Computed values

According to PBEsol, bromellite (BeO) has a bulk modulus K of 217 GPa. Experiment gives it a bulk modulus of 220.1 GPa (298 K, isothermal).
According to PBEsol, NaI in Fm-3m (at 2 GPa) has an elastic stiffness c44 of 7.38 GPa, a νH of 0.304, a longitudinal wave velocity of the polycrystalline aggregate of 3.200 km/s, a transverse sound velocity vt of the polycrystalline aggregate of 1.699 km/s and a Debye temperature ΘD from the average sound velocity of 182.3 K. In experiments on NaI (Fm-3m) at ambient pressure, the C44 is 7.4 GPa (295 K), the Poisson's ratio is 0.28 and the longitudinal speed of sound is 2.72 km/s (298 K). In experiments on NaI (NaCl structure, Fm-3m) at ambient pressure, the transverse speed of sound is 1.518 km/s (polycrystal, derived from elastic constants and density, VRH average). In experiments on NaI (cubic, Fm-3m) at ambient pressure, the Debye temperature is 164 K (single crystal).
At the r2SCAN level, TiTaCu₂ in Pmmm (remark: without LO-TO splitting) shows a highest phonon wavenumber at q = 0 (without LO–TO splitting) of 275 cm^-1.
At the LDA level, Li3Sb in Fm-3m (+1.6% biaxial strain in the (001) plane, other dimensions held) shows a hole conductivity effective mass (directional harmonic mean) of 0.279 m₀, an E_strain of 2.015 meV atom⁻¹ and an average in-plane normal stress (+ tensile, − compressive) of 1.217 GPa.
At the PET-OMAD-S (machine-learned potential) level, B2 TiRu in Pm-3m shows a G_VRH of 103.1 GPa, an E_VRH of 265.0 GPa, an elastic stiffness c11 of 396.4 GPa, an elastic stiffness c12 of 110.9 GPa, an elastic stiffness c44 of 82.69 GPa and an ω_max(Γ) of the simulation cell of 277.6 cm^-1.
According to HSE06@PBE, InP (ε_biax = +0.75% in the (001) plane) has a calculated band gap of 1.24 eV. Experimentally, unstrained InP (zinc blende, F-43m) has a band gap of 1.34 eV (300 K).
According to PBEsol, TlBiSe₂ in R-3m has an elastic stiffness c44 of 32.32 GPa, a νH of 0.272, a longitudinal wave velocity of the polycrystalline aggregate of 2.975 km/s, a transverse sound velocity vt of the polycrystalline aggregate of 1.665 km/s and a Debye temperature ΘD from the average sound velocity of 180.0 K.
At the PBE level, NiCoSi₂ in P4/mmm shows a ΔHf of -0.35 eV per atom.
According to vdW-DF-C09, TiSi in Fm-3m has a ΔHf of -0.48 eV per atom. In experiments on TiSi (Pnma), the formation enthalpy is -39.2 kcal/mol (298 K).
According to PBEsol, Cu3AlIn2O6 in C2/m has a calculated band gap of 0.75 eV.
At the optB88-vdW level, cubic BAs (ε_biax = -1.6% in the (111) plane) shows an average electron effective mass of 0.31 m₀.
According to PBE+SOC, ZrRuPtSi₂ in I-4m2 has a calculated band gap of 0.00 eV.
At the PBEsol level, wurtzite HgS in P63mc shows a density ρ of 7.564 g cm⁻³, a mean NN distance of 2.547 Å, an a of 4.167 Å, a lattice parameter c of 6.795 Å and an average nearest-neighbor distance at the 4-coordinate Hg site of 2.550 Å. When HgS (phase not stated) is measured, the density is 8 g/cm³.
At the r2SCAN level, cubic Laves phase LuAl₂ shows a dimensionless electron–phonon coupling λel-ph of 0.354 and an electronic MFP λe (T = 300 K) of 7.869 nm.
According to r2SCAN, ordered Sc₀.₅In₀.₅N in P3m1 (remark: doubtful: it includes the strain energy of another functional's geometry) has a ΔHf of -0.99 eV per atom.
At the GW (G0W0 from PBEsol) level, antifluorite Rb₂Se shows a calculated minimum vertical band gap of 3.705 eV.